- La2IrO6 [P2_1/c]: r²SCAN shear modulus of elasticity 38 GPa, E 99 GPa
- BaBiSb [P2_1/m]: r²SCAN shear modulus of elasticity 16 GPa, E 41 GPa
- Ga2Te3 [Cc]: GGA-PBEsol shear modulus of elasticity 18 GPa, E 44 GPa
- CaTaN2 [R-3m]: GGA-PBEsol shear modulus of elasticity 157 GPa, E 379 GPa